Calculated properties

[PBEsol on HSE06 geometries] hexagonal gallium(III) nitride, Ru incorporated on the Ga sublattice, charge +2, spin 1/2, about Cs symmetry, nucleus: Ga with 4 N at 1.93 to 2.03 Å, 3.26 Å from the atom with the most spin: quadrupole coupling eQVzz/h of ⁶⁹Ga = 27.8 MHz, net spin on the atom (in its Voronoi cell) = 0.010 electrons